According to PET-OMAD-S (machine-learned potential), Pt4ZnIn2Ga (Fmm2) (remark: doubtful: the cell and its end members may not have kept one structure) has a Pt4Zn3Ga–Pt4In3Ga mixing energy (I4/mmm endmembers as reference) of 32.95 meV/atom.